With r2SCAN on HSE06 geometries, we obtain for Mg on Hf's site next to Zr on Hf's site in monoclinic HfO2 in P21/c (charge -1, spin 1/2, about C1 symmetry, nucleus: O with 3 Hf at 2.03 to 2.16 Å, 2.82 Å from the atom with the most spin) (remark: this charge is never the stable one) an oxygen-17 quadrupole coupling constant (QCC) of -1.10 MHz and a Voronoi spin population of the atom of 0.049 electrons.